- Ti3Ga4 (Immm, orthorhombic): r2SCAN enthalpy of formation -0.4 eV per atom
- Pb3Hg2S4Se (I-4m2): PET-OMat-S (machine-learned potential) enthalpy of formation -0.3 eV per atom
- Pb3Zn3SeTe5 (P3m1, trigonal): PBEsol enthalpy of formation -0.3 eV per atom
- PtAuSe2 (P2/m): HSE06 (remark: doubtful: it includes the strain energy of another functional's geometry) enthalpy of formation -0.3 eV per atom
- Nb5MnAu4 (P4/mmm, tetragonal): LDA (remark: doubtful: it includes the strain energy of another functional's geometry) enthalpy of formation -0.1 eV per atom
- KAuF4 (P4/mmm, tetragonal): SG4 enthalpy of formation -1.5 eV per atom
- Pb4SnSeTe4 (I4/mmm): PBEsol enthalpy of formation -0.4 eV per atom
- LuAsO3 (R3m): r2SCAN enthalpy of formation -2.6 eV per atom
- MoTaSnS6 (Cm, monoclinic): rVV10 enthalpy of formation -0.8 eV per atom
- WMo4Si3 (I4/mcm, tetragonal): r2SCAN enthalpy of formation -0.4 eV per atom
- La2Sc2HfZrPt4 (C222, orthorhombic): r2SCAN enthalpy of formation -1.1 eV per atom
- Cs3RbNa2BiAs (P3m1, trigonal): r2SCAN enthalpy of formation -0.5 eV per atom
- KCu3S2 (R-3m): r2SCAN+rVV10 (remark: doubtful: it includes the strain energy of another functional's geometry) enthalpy of formation -0.4 eV per atom
- Si2S3Se (P-1, triclinic), ordered, space group P-1, 0% unlike pairs: LDA (remark: doubtful: it includes the strain energy of another functional's geometry) enthalpy of formation -0.6 eV per atom
- CrV3C2N2 (P-6m2, hexagonal): r2SCAN enthalpy of formation -0.6 eV per atom
- Zr3PtPdNiCd3 (P-62m): TM (remark: doubtful: it includes the strain energy of another functional's geometry) enthalpy of formation -0.4 eV per atom
- LaBr3 (P63/mmc, hexagonal): PBEsol enthalpy of formation -2.0 eV per atom; vs measured: LaBr3 (P63/m): formation enthalpy -218.7 kcal/mol
- ScGaB2O6 (R-3): SevenNet-0 (machine-learned potential) enthalpy of formation -2.6 eV per atom
- HfSn2PtS8 (P2/m, monoclinic): rev-vdW-DF2 enthalpy of formation -0.8 eV per atom
- ScHfPd4Si2 (Amm2, orthorhombic): r2SCAN+rVV10 enthalpy of formation -0.9 eV per atom
- W2AlInS8 (C2/m, monoclinic), ordered, space group C2/m, 100% unlike pairs: PBEsol enthalpy of formation -0.6 eV per atom
- NiCu2 (Cmmm, orthorhombic): r2SCAN enthalpy of formation 0.0 eV per atom
- Rb2ReCl6 (Fm-3m, cubic): HSE06 enthalpy of formation -1.5 eV per atom
- Sc2PdZn (Fm-3m, cubic): LDA (remark: doubtful: it includes the strain energy of another functional's geometry) enthalpy of formation -0.6 eV per atom